DFT results

DFT (r2SCAN) predicts that NaTlSiO4 (Pnma) has an electron effective mass of 0.42 m0.
DFT (r2SCAN) predicts that Nd4N2S3 (C2/m) has an electron effective mass of 1.10 m0.
DFT (r2SCAN) gives Mg3Sn2O7 (Cmc21) an electron effective mass of 0.33 m0.
r2SCAN+rVV10 gives GeO (Pca21) an electron effective mass of 0.95 m0.
DFT (r2SCAN) gives PuF3 (P63/mmc) an electron effective mass of 19.00 m0.
r2SCAN+rVV10 gives Ac3SbN2 (Cmcm) an electron effective mass of 0.49 m0.
DFT (r2SCAN) predicts that ZnBeS2 (Cm) has an electron effective mass of 0.56 m0.
r2SCAN+rVV10 predicts that Rb3Sc2InS6 (C2/m) has an electron effective mass of 0.88 m0.
r2SCAN+U+rVV10 gives KFe2I8 (C2/m) an electron effective mass of 7.30 m0.
hybrid DFT (HSE06) predicts that Ce3AgSiS7 (P63) has an electron effective mass of 1.00 m0.
DFT (r2SCAN) gives KCoMoS3 (P21/m) an electron effective mass of 3.30 m0.
hybrid DFT (HSE06) gives V5Te4 (C2/m) an electron effective mass of 0.63 m0.